- Cd7 Se1 Te7 Zn1 (Pmm2): PBEsol formation energy -0.4 eV per atom
- C25H23NO (C2): r²SCAN+D3(BJ) (remark: doubtful: it includes the strain energy of another functional's geometry) formation energy -0.1 eV per atom
- Al1 Cu1 Ga1 Ni1 (F-43m): HSE06 formation energy -0.4 eV per atom
- Pt1 S6 Se2 Ti3 (P3m1): vdW-DF-C09 (remark: doubtful: it includes the strain energy of another functional's geometry) formation energy -1.2 eV per atom
- Cd2 Hg1 S4 Zn1 (R3m): HSE06 formation energy -0.6 eV per atom
- Be8 Hf1 Sc3 (Fmmm): r2SCAN formation energy -0.1 eV per atom
- Au1 S1 Sc2 (Cmcm): PET-OMat-S (machine-learned potential) formation energy -1.3 eV per atom
- rock-salt YC: r2SCAN formation energy -0.2 eV per atom